Simulation summary

formula	theory	remark	standard deviation over samples of the activation energy of the defect's diffusivity (charge +1, 100 to 400 °C) [eV]
interstitial H in a non-crystalline In-Ga-Zn mixed oxide (In:Ga:Zn = 10:1:1 by moles of metal)	HSE06 + transition-state theory with r2SCAN prefactors	a learned potential made the glass; the activation energy is too high, to judge by measurements	0.16
H_i in a-In-Sn-O (In:Sn = 5:1)	HSE06 + transition-state theory with r2SCAN prefactors	a learned potential made the glass; the activation energy is too high, to judge by measurements on In-Ga-Zn oxides	0.11
interstitial H in a non-crystalline In-Ga-Zn mixed oxide (In:Ga:Zn = 1:3:2 by moles of metal)	HISS + transition-state theory with r2SCAN prefactors	a learned potential made the glass; the activation energy is too high, to judge by measurements	0.18